## GaFeCr₂N [P4/mmm, no. 123]
PBEsol+DMFT results
largest paramagnetic-state d-shell local moment at long times: 1.838 μ_B
maximum instantaneous local moment of a d shell: 2.703 μ_B
quasiparticle mass renormalisation: 4.098

## As₂Ga₂S₃Te₃ [R3m, no. 160]
r2SCAN+rVV10 results
a: 3.780 Å
c: 56.55 Å
mass per unit volume: 5.470 g/cm3
average nearest-neighbor distance: 2.646 Å
shortest S–neighbor distance in the first coordination shell: 2.444 Å
longest center-to-vertex distance in the S coordination polyhedron: 2.781 Å

## Pd₂Ti [I4/mmm, no. 139], at p = 15 GPa
DFT (r2SCAN) results
change in cell volume: -6.865 %

## silicon(IV) chloride (SiCl₄) [I4̄3m, no. 217], at p = 2 GPa
QSGW results
calculated VBM–CBM gap: 9.57 eV

## W₅Ta₄ [I4/mmm, no. 139]
MACE-MPA-0 (machine-learned potential) results
mean atomic volume: 16.9 Å³/atom

## SnTiZr₂S₈ [P3̄m1, no. 164]
hybrid DFT (HSE06) results
calculated VBM–CBM gap: 1.24 eV

## Sc2OsAg [P4/mmm]
SevenNet-0 (machine-learned potential) results
C44: 20.12 GPa
Voigt-Reuss-Hill Poisson ratio ν_VRH: 0.404
speed of sound (longitudinal, polycrystalline): 3.894 km s⁻¹
shear sound speed (polycrystalline): 1.564 km s⁻¹
Debye temperature from elastic constants: 199.4 K

## Mg₂Pb₂SSe₃ [P4mm, no. 99]
DFT (PBEsol) results
shear modulus (VRH average): 26.73 GPa
E_VRH: 69.02 GPa
C11: 94.28 GPa
C12: 47.07 GPa
C13: 22.57 GPa

## Cu₂PtMn [P4/mmm, no. 123], at p = 2.5 GPa
PBEsol+SOC results
total magnetic moment per atom: 1.13 μB/atom

## BiGaCo₂Nb₂ [I4̄2d, no. 122]
DFT (r2SCAN) results
shear modulus (VRH average): 83.00 GPa
E_VRH: 212.9 GPa
C11: 297.4 GPa
C12: 99.17 GPa
C13: 95.86 GPa

## YbNaCs₂I₆ [Fm3̄m, no. 225]
SevenNet-0 (machine-learned potential) results
formation energy from the elements: -1.50 eV/atom

## Ca4ZnPb2 [R-3m]
PET-MAD-S 1.6 (machine-learned potential) results
mean atomic volume: 31.2 Å³/atom

## Al₂Fe₃Si [P3̄m1, no. 164], -1% (0001) biaxial strain
TASK results
total magnetic moment per atom: 0.19 μB/atom

## Sc2BiSb [P63/mmc]
DFT (r2SCAN) results
mean atomic volume: 26.6 Å³/atom

## PtCuO₃ [R3̄, no. 148]
MACE-MPA-0 (machine-learned potential) results
bulk elastic modulus: 97 GPa

## Mg3Cu2Cd2P4 [P-3m1]
DFT (r2SCAN) results
formation energy from the elements: -0.36 eV/atom

## Zn₂ScCaGe₂ [P3̄m1, no. 164], in the CaScCu₂Ge₂ lattice
DFT (PBEsol) results
mean density of states in a window of roughly ±0.2 eV centred on EF: 0.370 states/eV per atom

## SrMoPO2 [P4/mmm]
DFT (PBEsol) results
mean density of states in a window of roughly ±0.2 eV centred on EF: 0.319 states/eV per atom

## K₂Ge₂Se₅ [P2₁/c, no. 14]
vdW-DF-C09 results
calculated smallest valence-to-conduction band gap at the same k-point: 1.558 eV

## Pt₃Se₂ [R32, no. 155]
DFT (r2SCAN) results
formation energy from the elements: -0.10 eV/atom

## In2Ga3Al3P8 [P3m1]
PET-OMat-S (machine-learned potential) results
C44: 35.13 GPa
Voigt-Reuss-Hill Poisson ratio ν_VRH: 0.258
HV (empirical estimate): 6.257 GPa
speed of sound (longitudinal, polycrystalline): 5.953 km s⁻¹
shear sound speed (polycrystalline): 3.398 km s⁻¹
Debye temperature from elastic constants: 400.0 K

## Fe₃VTa₄ [I4/mmm, no. 139]
MACE-MPA-0 (machine-learned potential) results
bulk elastic modulus: 208 GPa

## IrNi₇ [P4/mmm, no. 123]
DFT (PBEsol) results
mass per unit volume: 11.36 g/cm3
average nearest-neighbor distance: 2.431 Å
a: 4.170 Å
c: 5.067 Å
Ni-site bond distance averaged over the first neighbor shell: 2.525 Å

## platinum ditelluride (PtTe₂) [P3̄m1, no. 164]
v2-sregTM results
mean density of states in a window of roughly ±0.2 eV centred on EF: 0.408 states/eV per atom
average band velocity magnitude at EF: 5.448 10⁵ m/s

## PbCuSr [P6₃/mmc, no. 194]
rev-vdW-DF2 results
remark: doubtful: it includes the strain energy of another functional's geometry
formation energy from the elements: -0.27 eV/atom

## Ga₆K [Pm3̄m, no. 221]
DFT (PBEsol) results
mean atomic volume: 30.6 Å³/atom

## alpha-NbO2 [I41/a], -0.5% biaxial strain in the (001) plane
MACE-MPA-0 (machine-learned potential) results
remark: without LO-TO splitting
top zone-centre optical mode: 637 1/cm

## SnCrSrPbO₆ [F4̄3m, no. 216]
DFT (PBEsol) results
total magnetic moment per atom: 0.20 μB/atom

## C₂H₅N₁₁O₂ [P1̄, no. 2], at p = 4.5 GPa
r2SCAN+D3(BJ)-ATM results
remark: doubtful
average electron effective mass: 6.34 m_e

## TaYN₂O [Ima2, no. 46]
MACE-MPA-0 (machine-learned potential) results
softest optical mode frequency at q = 0 (negative if unstable): 72.81 1/cm

## Ti6CrSb2 [Amm2], -2% uniaxial strain along [001]
DFT (PBEsol) results
mean atomic volume: 17.1 Å³/atom

## Hg2Mg3SSe4 [R3m]
SCAN+rVV10 results
remark: doubtful: it includes the strain energy of another functional's geometry
formation energy from the elements: -0.94 eV/atom